Computed values

crystal  symmetry  case  functional  remark  theoretical band gap [eV]
NaNdO6PbRh  P21, No. 4  -  r²SCAN  4f levels left out  0.00
MnO4Tc  Cmmm, No. 65  -  r²SCAN  -  0.00
Bi4Fe2O9  C2, No. 5  -  HSE  -  2.86
LaNbSe4  P-1, No. 2  -  r2SCAN+rVV10  -  0.07
Li8RhS6  R-3, No. 148  -  r²SCAN  -  0.00
AlMo3N5  Cmcm, No. 63  -  r²SCAN  -  0.00
Cu5GaO3S  Pc, No. 7  spin-restricted  r2SCAN+rVV10  -  0.39
Mg3IrO6  R-3  -  HSE  -  1.94
BaBiIn2Sb  Pnma, No. 62  -  r2SCAN+rVV10  -  0.23
CuW  P-3, No. 147  -  r²SCAN  -  0.00
AlNb2ScTe6  P21/c, No. 14  -  r2SCAN+rVV10  -  0.00
Ta3Bi5  Cccm  -  r2SCAN+rVV10  -  0.00
GeLi2S4Yb  I-42m, No. 121  -  r2SCAN+rVV10  -  0.18
Al4O3  P21/m, No. 11  spin-restricted  r²SCAN  -  0.00
O4OsY  P-1, No. 2  -  HSE  -  2.12
Ga2H4K3MnO10  P1, No. 1  -  HSE  -  1.97
ZrTiMn4  R3m  -  r²SCAN  -  0.00
Cd4Hg2Te7Tl2  Cm, No. 8  -  DD-RSH-CAM with r2SCAN's spin-orbit coupling  -  1.12
Rb7LiGe6Si2  Pa-3  -  HSE  -  1.89
BaO8P2Si  C2/m, No. 12  -  HSE  -  7.40
Ti12Cr12C5  F-43m  -  r²SCAN  -  0.00
ThSiO4  I41/amd  -  HSE  -  6.92
MnNi2O6Ti  R3, No. 146  -  r2SCAN+U  -  1.44
Cu5FeO4  P-1, No. 2  -  HSE  -  2.02